Computed values

At the optB88-vdW//rev-vdW-DF2 level, NH* + O* → OH* + N* on Ir(100) (remark: not checked against measurements) shows a ΔE_rxn (species adsorbed separately) of 0.26 eV.
At the rev-vdW-DF2 level, the elementary step CH2CHCH2(ads) → CH2CHCH(ads) + H(ads) on SiCl-precovered (5.7 nm⁻²) δ-Ni2Si(100) with Ni termination, indexed in the b < a < c setting (surface cell area 1.05 nm²) (remark: not checked against measurements; the layer rearranges into a higher form than its reference, and a lower one may exist) shows a ΔE_rxn (species adsorbed separately) of 0.47 eV.
According to r2SCAN+rVV10//rev-vdW-DF2, decomposition of adsorbed W(CH3)(CH) to adsorbed W(CH) and adsorbed CH3 on the W(110) surface (remark: this method puts whole depositions too far uphill) has a ΔE_rxn (species adsorbed separately) of 0.09 eV.
At the rev-vdW-DF2//r2SCAN+rVV10 level, the reaction Cl* + H* → HCl(g) (recombinative desorption) at facing atoms of two dimer rows (Ge-Cl and Ge-H) on otherwise H-terminated Ge(001)-(2×1) (2.56 nm² surface cell) (remark: not checked against measurements; a state with two lone dangling bonds may have a lower, spin-polarized form) shows a reaction energy with products at infinite separation of 2.19 eV.
At the r2SCAN+rVV10//rev-vdW-DF2 level, Al(CH3CH(CH2)CH3)F2(ad) dissociation to AlF2(ad) + CH3CH(CH2)CH3(ad) over NiAl(100) (Al termination) (remark: this method puts whole depositions too far uphill) shows a ΔE_rxn (species adsorbed separately) of 0.18 eV.
At the optB88-vdW//rev-vdW-DF2 level, CH2CCHN* → CH2CCN* + H* on Al/Cu-terminated θ-CuAl2(101) (remark: not checked against measurements; the surface itself rearranges) shows a ΔE_rxn (species adsorbed separately) of 0.74 eV.
At the HSE06-D3(BJ)//r2SCAN+rVV10 with a CCSD(T) cluster correction level, the etch step (*O)3Si(OH) + HF(g) + NH3(g) → (*O)3SiF + H2O(g) + NH3(g) (HF replacing OH, with NH3 as the proton's relay) on noncrystalline SiO2 with a mixed termination of Me3SiO (2.1 per nm²) and OH (2.1 per nm²) (initial d(Si-O) = 1.60, 1.61, 1.62, 1.65 Å at the reacting Si, 1.62 Å bond broken, cell area 1.45 nm²) (remark: not checked against measurements; one patch of a glass that a learned potential made; one site of one small amorphous model) shows a ΔE (separated reactants → separated products) of -0.10 eV, a final-state energy relative to the separated reactants (products still adsorbed) of -1.20 eV and an energy to remove the two co-adsorbed product molecules to the gas phase of 1.11 eV.
According to r2SCAN+rVV10, the reaction Si-Si + HBr → Si-Br + H-Si of one molecule with one Si-Si bond in a-Si:H supercell of composition H12Si108 (hydrogen atomic fraction 10%) (average of 3 typical bonds) (remark: this method missed its lab check on reaction energies; a learned potential made the glass; some cells of the glass have a lower form; many such bonds gave no path; at some sites the attacked bond doesn't fully break) has a ΔE_rxn (vs. free molecule + empty glass, negative = favourable) of 1.65 eV.
At the rev-vdW-DF2 level, the reaction cyclo[C(CH2)CCHCHCH]* → cyclo[C(CH)CCHCHCH]* + H* on Si-terminated PtSi(011) (axes b < a < c) precovered with 15.8 Si per nm² (surface cell area 1.58 nm²) (remark: not checked against measurements; the surface itself rearranges; the layer rearranges into a lower form than its reference; an adsorbed state may be short-lived; the search may have missed a lower arrangement of the layer) shows a ΔE_rxn (species adsorbed separately) of 0.33 eV.
At the r2SCAN on r2SCAN+rVV10 geometries level, the reaction Se-Se + HCl → Se-Cl + H-Se of one molecule with one Se-Se bond in GeSe2 glass (at one 2.34 Å bond picked for a low transition state and for a low product, with the attacked Se bonded to 1 Se and 1 Ge, and the leaving Se to 1 Se and 1 Ge at an angle of 101° to the bond) (remark: the same calculation in r2SCAN+rVV10 missed its lab check on reaction energies; a learned potential made the glass; the attacked bond doesn't fully break; counted from a lower form of the glass) shows a ΔE_rxn (vs. free molecule + empty glass, negative = favourable) of 0.41 eV.
At the optB88-vdW//rev-vdW-DF2 level, the Si3H8* + Cl* → SiH3SiH2SiH2* + HCl* step on Si-terminated CoSi2(111) bearing a Cl precoverage of 9.0 atoms per nm² (surface cell area 1.12 nm²) (remark: not checked against measurements; the surface itself rearranges; the layer rearranges into a higher form than its reference, and a lower one may exist; may include a further rebuilding of the surface) shows a ΔE_rxn (species adsorbed separately) of 0.92 eV.
According to optB88-vdW//rev-vdW-DF2, CF3C(O)CC(CF3)O* → CF2C(O)CC(CF3)O* + F* on Rh(100) (remark: not checked against measurements) has a ΔE_rxn (species adsorbed separately) of -0.03 eV.
According to RPBE//rev-vdW-DF2, HI* dissociation into H* and I* on PF3-covered Ru(0001) (PF3 coverage 2.9 nm⁻²) (surface cell area 1.02 nm²) (remark: not checked against measurements) has a ΔE_rxn (species adsorbed separately) of -2.10 eV.
According to rev-vdW-DF2//r2SCAN+rVV10, the etch step (*Si)2(*SiH)Si(NH2) + HBr(g) → (*Si)2SiBr(NH2) + *SiH2 (HBr breaking the Si-Si dimer bond) on silicon (100)-(2×1) surface whose dimers each carry one NH2 and one H, with NH2 always on the same side of the row (1.18 nm² surface cell) (remark: not checked against measurements) has a reaction energy from separated reactants to product of -1.03 eV.
At the r2SCAN+rVV10//rev-vdW-DF2 level, the surface reaction SiH2Cl2(a) → SiHCl2(a) + H(a) on the Si termination of TaSi2(10-12) in the presence of 11.8 preadsorbed Si atoms per nm² (surface cell area 1.53 nm²) (remark: not checked against measurements) shows a ΔE_rxn (species adsorbed separately) of -1.21 eV.
According to optB88-vdW//rev-vdW-DF2, the decomposition of surface-bound Al(C2H5)2F to surface-bound Al(C2H5)F and C2H5 on aluminum-terminated Ni2Al3(10-11) (remark: this method puts whole depositions too far uphill) has a ΔE_rxn (species adsorbed separately) of -0.23 eV.
At the HSE06-D3(BJ)//r2SCAN+rVV10 level, the etch step HCl(g) → Cl (on 1 Si) + H (on 1 N) (HCl splitting its H-Cl bond, starting over Si and N) on adsorbate-free β-Si3N4(10-10) (1.32 nm² surface cell) (remark: not checked against measurements) shows a reaction energy from separated reactants to product of -4.24 eV.
According to optB88-vdW//rev-vdW-DF2, CHCHCHCHCCH(a) → CHCHCH(a) + CHCCH(a), HfN(100), Hf/N termination (remark: not checked against measurements) has a ΔE_rxn (species adsorbed separately) of 0.40 eV.
At the r2SCAN+rVV10 level, the reaction O-H* + (O)2Si(OEt)2* → (O)3Si(OEt)* + EtOH (later ligand exchange; following O-H* + Si(OEt)4 → O-Si(OEt)3* + EtOH and then O-H* + O-Si(OEt)3* → (O)2Si(OEt)2* + EtOH; the grafted Si is bonded to two O of the surface) on hydroxylated α-Al2O3(0001) surface bearing 15.3 bridging OH per nm² (1.37 nm² supercell) (remark: not checked against measurements) shows a reaction energy ΔE with the products at infinite separation of 1.12 eV, a reaction energy, separated-product limit, at the best site found of 1.00 eV, an E_adsorbed products − E_reactants, before desorption of 0.61 eV and an energy change on desorption of the product molecule (adsorbed → gas) of 0.51 eV.
According to RPBE//rev-vdW-DF2, the reaction Ru(cyclo[C(CH2CH2)CHCHCHCH])(EtCp)* → Ru(EtCp)* + cyclo[C(CH2CH2)CHCHCHCH]* on Al/Ru-terminated RuAl(110) (remark: this method puts whole depositions too far uphill; an adsorbate's ring lies on the surface, and has nearly left its metal) has a ΔE_rxn (species adsorbed separately) of -0.80 eV.
According to rev-vdW-DF2//r2SCAN+rVV10, the etch step (*Cl)(*SH)2ZnCl → the surface without it + ZnCl2(g) (ZnCl2 leaving; once the site has reacted with 2 HCl) on bare zinc-blende ZnS(110) (1.22 nm² cell) (remark: not checked against measurements) has a ΔE_rxn (to separated products) of 0.95 eV.
According to rev-vdW-DF2 on r2SCAN+rVV10 geometries, the reaction Si-CH3 + HBr → Si-Br + CH4 of one molecule with one Si-CH3 bond in methyl-terminated OSG (SiCOH) with Me/Si ≈ 0.33 (Si30C10O55H30 cell) (one representative site, d(Si–C) = 1.83 Å, attacked Si bound to 3 O + 1 C, leaving C to 3 H + 1 Si, ∠Si–C–X = 110°, 110°, 112°) (remark: the same calculation in r2SCAN+rVV10 missed its lab check on reaction energies; the glass is a bond-switching model) has a reaction energy ΔE (from the isolated molecule and bare glass, byproduct released as gas, negative if favorable) of -0.86 eV.
At the optB88-vdW//rev-vdW-DF2 level, the reaction HCOOH* → COOH* + H* on Mo(321) precovered with 1.2 C6H6 per nm² (1.67 nm² cell) (remark: not checked against measurements) shows a ΔE_rxn (species adsorbed separately) of -0.62 eV.
At the RPBE//r2SCAN+rVV10 level, the reaction C2H5* + H* → C2H6(g) (recombinative desorption) at two bonded surface atoms (In-C2H5 and P-H) on otherwise clean A-face InP(111) in the 2×2 reconstruction (1.80 nm² surface cell) (remark: not checked against measurements) shows a reaction energy with products at infinite separation of -0.76 eV, an energy change of reaction up to the adsorbed products of -0.61 eV and an energy needed to release the adsorbed product into the gas phase of -0.15 eV.
According to r2SCAN+rVV10, the reaction SiH3* → SiH2* + H* (further dissociation; following SiH3(NiPr2) → SiH3* + NiPr2*; the grafted Si is bonded to one O of the surface) on bare monoclinic HfO2(-111) (1.31 nm² supercell) (remark: not checked against measurements) has an energy change of the reaction of 0.67 eV and a reaction energy (to the product, at the best site found) of -0.17 eV.
At the r2SCAN+rVV10//rev-vdW-DF2 level, the reaction SiH3CH3* → SiH2CH3* + H* on Co/Si-terminated CoSi(100) precovered with 4.3 PF3 per nm² (1.17 nm² cell) (remark: not checked against measurements; the slab's lower magnetic state isn't used) shows a ΔE_rxn (species adsorbed separately) of 0.02 eV.